First-principles data

Q: What does HSE give for In on Si's site next to a vacancy of Si in diamond cubic Si (Fd-3m) (in its lowest form at each charge)?
A: The change in charged-state formation energy at E$_F$ = VBM, q = +1, hydrostatic ΔV/V = -1.5% is -114 meV, the change in charged-state formation energy at E$_F$ = VBM, q = +1, hydrostatic ΔV/V = +1.5% is 98 meV, the formation energy shift for q = +1 at E$_F$ = E$_V$ under -2% in-plane biaxial strain on (001), energetically preferred orientation is -150 meV, the formation energy shift for q = +1 at E$_F$ = E$_V$ under +2% in-plane biaxial strain on (001), energetically preferred orientation is 281 meV, the formation enthalpy change of the defect in charge state +1 with uniaxial loading along [110] to -1% strain, preferred orientation, Fermi energy at the valence-band edge is -15 meV and the formation enthalpy change of the defect in charge state +1 with uniaxial loading along [110] to +1% strain, preferred orientation, Fermi energy at the valence-band edge is 30 meV.

Task: estimate the HSE result for Sb on Zn's site in wurtzite ZnO (P63mc) (in its lowest form at each charge) (remark: not checked against measurements).
Answer: change in charged-state formation energy at E$_F$ = VBM, q = +1, hydrostatic ΔV/V = -1.5% 157 meV, change in charged-state formation energy at E$_F$ = VBM, q = +1, hydrostatic ΔV/V = +1.5% -155 meV, formation enthalpy change of the defect in charge state +1 with uniaxial loading along [100] to -1% strain, preferred orientation, Fermi energy at the valence-band edge 29 meV and formation enthalpy change of the defect in charge state +1 with uniaxial loading along [100] to +1% strain, preferred orientation, Fermi energy at the valence-band edge -49 meV

Q: What does HSE give for Pb on Mg's site in MgO (Fm-3m) (in its lowest form at each charge) (remark: not checked against measurements)?
A: The change in charged-state formation energy at E$_F$ = VBM, q = +2, hydrostatic ΔV/V = -1.5% is 204 meV, the change in charged-state formation energy at E$_F$ = VBM, q = +2, hydrostatic ΔV/V = +1.5% is -196 meV, the ΔE$_{form}$ (-2% biaxial strain, (001) plane, q = +2, E$_F$ at VBM) is 497 meV, the ΔE$_{form}$ (+2% biaxial strain, (001) plane, q = +2, E$_F$ at VBM) is -284 meV, the ΔE^f (q = +2, E$_F$ = E$_v$, σ ∥ [110], ε = -1%) is 154 meV and the ΔE^f (q = +2, E$_F$ = E$_v$, σ ∥ [110], ε = +1%) is 5 meV.

Task: estimate the HSE result for a gallium-for-tin substitution in tetragonal rutile O$_2$Sn (global-minimum configuration found for each charge state) (remark: the supercell may bias an open shell's anisotropy; not checked against measurements).
Answer: ΔE$_f$ (q = 0) at a hydrostatic volume change ΔV/V$_0$ = -1.5% -63 meV, ΔE$_f$ (q = 0) at a hydrostatic volume change ΔV/V$_0$ = +1.5% 54 meV, formation enthalpy change of the defect in charge state 0 with -2% equibiaxial strain in the (001) plane -77 meV, formation enthalpy change of the defect in charge state 0 with +2% equibiaxial strain in the (001) plane 27 meV, formation energy relative to the unstrained crystal at -1% strain under [100] uniaxial stress, defect charge 0 -6 meV and formation energy relative to the unstrained crystal at +1% strain under [100] uniaxial stress, defect charge 0 4 meV

Q: What does HSE give for a hafnium-for-indium substitution in bixbyite In$_2$O$_3$ (Ia$\bar{3}$, No. 206) (global-minimum configuration found for each charge state) (remark: not checked against measurements)?
A: The change in charged-state formation energy at E$_F$ = VBM, q = +1, hydrostatic ΔV/V = -1.5% is -17 meV, the change in charged-state formation energy at E$_F$ = VBM, q = +1, hydrostatic ΔV/V = +1.5% is 18 meV, the formation energy shift for q = +1 at E$_F$ = E$_V$ under -2% in-plane biaxial strain on (001), energetically preferred orientation is 5 meV, the formation energy shift for q = +1 at E$_F$ = E$_V$ under +2% in-plane biaxial strain on (001), energetically preferred orientation is 46 meV, the formation enthalpy change of the defect in charge state +1 with uniaxial loading along [110] to -1% strain, preferred orientation, Fermi energy at the valence-band edge is -3 meV and the formation enthalpy change of the defect in charge state +1 with uniaxial loading along [110] to +1% strain, preferred orientation, Fermi energy at the valence-band edge is 4 meV.

Task: estimate the HSE result for Si on Y's site next to interstitial H in cubic Y2O3 (Ia-3) (in its lowest form at each charge) (remark: not checked against measurements).
Answer: ΔE$_f$ (q = 0) at a hydrostatic volume change ΔV/V$_0$ = -1.5% 14 meV, ΔE$_f$ (q = 0) at a hydrostatic volume change ΔV/V$_0$ = +1.5% -28 meV, E$_f$(ε) − E$_f$(0) for charge state q = 0, biaxial strain ε = -2% in the (001) plane, most favorable orientation -9 meV, E$_f$(ε) − E$_f$(0) for charge state q = 0, biaxial strain ε = +2% in the (001) plane, most favorable orientation -65 meV, E$_{form}$(ε = -1%) − E$_{form}$(ε = 0), uniaxial σ ∥ [110], q = 0, lowest-energy orientation -25 meV and E$_{form}$(ε = +1%) − E$_{form}$(ε = 0), uniaxial σ ∥ [110], q = 0, lowest-energy orientation -38 meV

Task: estimate the HSE result for Bi on Zr's site in monoclinic ZrO2 (P21/c) (in its lowest form at each charge) (remark: not checked against measurements).
Answer: change in charged-state formation energy at E$_F$ = VBM, q = -1, hydrostatic ΔV/V = -1.5% 215 meV, change in charged-state formation energy at E$_F$ = VBM, q = -1, hydrostatic ΔV/V = +1.5% -212 meV, ΔE$_{form}$ (-2% biaxial strain, (001) plane, q = -1, E$_F$ at VBM) 444 meV, ΔE$_{form}$ (+2% biaxial strain, (001) plane, q = -1, E$_F$ at VBM) -413 meV, ΔE^f (q = -1, E$_F$ = E$_v$, σ ∥ [100], ε = -1%) 92 meV and ΔE^f (q = -1, E$_F$ = E$_v$, σ ∥ [100], ε = +1%) -97 meV

Q: What does HSE give for a carbon-for-arsenic substitution in cubic AlAs (global-minimum configuration found for each charge state) (remark: not checked against measurements)?
A: The change in charged-state formation energy at E$_F$ = VBM, q = -1, hydrostatic ΔV/V = -1.5% is -212 meV, the change in charged-state formation energy at E$_F$ = VBM, q = -1, hydrostatic ΔV/V = +1.5% is 203 meV, the ΔE$_{form}$ (-2% biaxial strain, (001) plane, q = -1, E$_F$ at VBM) is -372 meV, the ΔE$_{form}$ (+2% biaxial strain, (001) plane, q = -1, E$_F$ at VBM) is 156 meV, the ΔE^f (q = -1, E$_F$ = E$_v$, σ ∥ [110], ε = -1%) is -133 meV and the ΔE^f (q = -1, E$_F$ = E$_v$, σ ∥ [110], ε = +1%) is 39 meV.

Task: estimate the HSE result for Si on La's site next to a vacancy of O in hexagonal La2O3 (P-3m1) (in its lowest form at each charge) (remark: not checked against measurements).
Answer: change in charged-state formation energy at E$_F$ = VBM, q = +1, hydrostatic ΔV/V = -1.5% -8 meV, change in charged-state formation energy at E$_F$ = VBM, q = +1, hydrostatic ΔV/V = +1.5% -18 meV, ΔE$_{form}$ (-2% biaxial strain, (001) plane, q = +1, E$_F$ at VBM) -510 meV, ΔE$_{form}$ (+2% biaxial strain, (001) plane, q = +1, E$_F$ at VBM) 360 meV, formation enthalpy change of the defect in charge state +1 with uniaxial loading along [100] to -1% strain, preferred orientation, Fermi energy at the valence-band edge -24 meV and formation enthalpy change of the defect in charge state +1 with uniaxial loading along [100] to +1% strain, preferred orientation, Fermi energy at the valence-band edge 35 meV

Q: What does HSE give for a lithium-for-gallium substitution in β-Ga$_2$O$_3$ (C2/m, No. 12) (global-minimum configuration found for each charge state) (remark: the supercell may bias an open shell's anisotropy; not checked against measurements)?
A: The change in charged-state formation energy at E$_F$ = VBM, q = -1, hydrostatic ΔV/V = -1.5% is 22 meV, the change in charged-state formation energy at E$_F$ = VBM, q = -1, hydrostatic ΔV/V = +1.5% is -32 meV, the ΔE$_{form}$ (-2% biaxial strain, (001) plane, q = -1, E$_F$ at VBM) is 15 meV, the ΔE$_{form}$ (+2% biaxial strain, (001) plane, q = -1, E$_F$ at VBM) is -159 meV, the ΔE^f (q = -1, E$_F$ = E$_v$, σ ∥ [100], ε = -1%) is 7 meV and the ΔE^f (q = -1, E$_F$ = E$_v$, σ ∥ [100], ε = +1%) is -10 meV.

Task: estimate the HSE result for the nitrogen vacancy next to a carbon-for-nitrogen substitution in wurtzite AlN (global-minimum configuration found for each charge state) (remark: not checked against measurements).
Answer: change in charged-state formation energy at E$_F$ = VBM, q = +2, hydrostatic ΔV/V = -1.5% 230 meV, change in charged-state formation energy at E$_F$ = VBM, q = +2, hydrostatic ΔV/V = +1.5% -233 meV, ΔE$_{form}$ (-2% biaxial strain, (001) plane, q = +2, E$_F$ at VBM) 211 meV, ΔE$_{form}$ (+2% biaxial strain, (001) plane, q = +2, E$_F$ at VBM) -279 meV, formation enthalpy change of the defect in charge state +2 with uniaxial loading along [100] to -1% strain, preferred orientation, Fermi energy at the valence-band edge 21 meV and formation enthalpy change of the defect in charge state +2 with uniaxial loading along [100] to +1% strain, preferred orientation, Fermi energy at the valence-band edge -49 meV

Task: estimate the GGA-PBEsol result for an aluminum-for-silicon substitution in NiSi$_2$ (Fm$\bar{3}$m, No. 225) (remark: not checked against measurements).
Answer: ΔE$_f$ at a hydrostatic volume change ΔV/V$_0$ = -1.5% 5 meV, ΔE$_f$ at a hydrostatic volume change ΔV/V$_0$ = +1.5% -6 meV, formation energy relative to the unstrained crystal at -2% biaxial strain in the (001) plane 22 meV, formation energy relative to the unstrained crystal at +2% biaxial strain in the (001) plane 22 meV, ΔE^f (σ ∥ [100], ε = -1%) 4 meV and ΔE^f (σ ∥ [100], ε = +1%) 2 meV